Simulation summary

According to r²SCAN, Cs2MnInF6 (P42/mmc) has a largest local moment of 4.07 μ_B, a saturation magnetisation μ_0M_s of 0.00 T and an energy by which FM order is favored over the best competing order of -19 meV per magnetic atom.